Calculated properties

crystal & system & method & remark & quadrupole interaction constant C_Q of the ⁷¹Ga nucleus [MHz] \\
\hline
amorphous InGaZnO$_{4}$ generated with a cooling rate of 3 K/ps & Ga atom (bonded to 4 O; 3.13 Å from the defect) at an O vacancy holding one H (charge -1; as H on metal; the missing O was bonded to 2 In and 1 Zn; nearest metals Zn at 1.4 Å, Ga at 1.5 Å, In at 2.4 Å, Zn at 2.9 Å and Zn at 3.5 Å) & HSE06 on r2SCAN geometries & such values missed their lab check; a learned potential made the glass; metals trap two of the electrons, and in HSE06 such forms are almost never as stable as charge +1 & -13.3 \\